Task: estimate the LAK result for Hf2Zr2O (space group P4/mmm).
Answer: density of states within about 0.2 eV of the Fermi energy 0.645 states/eV per atom

Task: estimate the AM05 result for Ag2InSnSb2 (space group R3m, No. 160) (-2.25% uniaxial deformation along [0001]).
Answer: density of states within about 0.2 eV of the Fermi energy 0.386 states/eV per atom

Q: What does DFT-PBEsol give for TaZr3Mo3Al (space group R3)?
A: The density of states within about 0.2 eV of the Fermi energy is 1.012 states/eV per atom, the G_H is 57.63 GPa, the VRH Young's modulus is 154.5 GPa, the C11 is 234.5 GPa, the C12 is 122.9 GPa and the C13 is 124.8 GPa.

Q: What does r²SCAN+SOC give for Au4PdSn3 (space group Pmm2, No. 25)?
A: The density of states within about 0.2 eV of the Fermi energy is 0.402 states/eV per atom.

Q: What does DFT-PBEsol give for BaAl2PtAu (space group I4mm)?
A: The density of states within about 0.2 eV of the Fermi energy is 0.609 states/eV per atom, the Drude ħω_p (rms average over x, y and z) is 5.192 eV, the ω_p (basal plane) is 5.858 eV, the ħω_p,c is 3.499 eV, the mean ρ_0 × λ over crystal directions is 11.53 10⁻¹⁶ Ω m² and the basal-plane ρλ is 9.207 10⁻¹⁶ Ω m².

Q: What does DFT-PBEsol give for Li3Te2 (space group P-3m1)?
A: The density of states within about 0.2 eV of the Fermi energy is 0.538 states/eV per atom, the Drude ħω_p (rms average over x, y and z) is 3.668 eV, the ω_p (basal plane) is 2.741 eV, the ħω_p,c is 5.034 eV, the mean ρ_0 × λ over crystal directions is 18.01 10⁻¹⁶ Ω m² and the basal-plane ρλ is 29.64 10⁻¹⁶ Ω m².

Task: estimate the hybrid DFT (HSE06) result for VMnGa (space group I4mm, No. 107).
Answer: density of states within about 0.2 eV of the Fermi energy 0.557 states/eV per atom, mean Fermi speed 4.219 10⁵ m/s, G_H 115.2 GPa, VRH Young's modulus 290.1 GPa, C11 353.9 GPa and C12 144.1 GPa

Task: estimate the hybrid DFT (HSE06) result for ordered Hf0.5Ti1.5GaN (space group P3m1, No. 156).
Answer: density of states within about 0.2 eV of the Fermi energy 0.310 states/eV per atom

Task: estimate the DFT-PBEsol result for BaLa2Hg3 (space group P4/mmm).
Answer: density of states within about 0.2 eV of the Fermi energy 1.053 states/eV per atom, G_H 18.02 GPa, VRH Young's modulus 47.69 GPa, C11 58.39 GPa, C12 36.75 GPa and C13 37.65 GPa

Q: What does hybrid DFT (HSE06) give for Hf3TiIn (space group Imm2, No. 44) (+3% uniaxial deformation along [100])?
A: The density of states within about 0.2 eV of the Fermi energy is 0.586 states/eV per atom, the strain energy per atom is 5.043 meV atom⁻¹ and the tension-positive uniaxial stress is 2.466 GPa.

Task: estimate the DFT (r2SCAN) result for ordered Mg3Si0.5Sn0.5 (space group Amm2, No. 38).
Answer: density of states within about 0.2 eV of the Fermi energy 0.346 states/eV per atom

Task: estimate the DFT (r2SCAN) result for Sr2Au (space group Fm-3m).
Answer: density of states within about 0.2 eV of the Fermi energy 1.063 states/eV per atom, mean Fermi speed 3.634 10⁵ m/s, G_H 5.11 GPa, VRH Young's modulus 14.42 GPa, C11 54.21 GPa and C12 12.93 GPa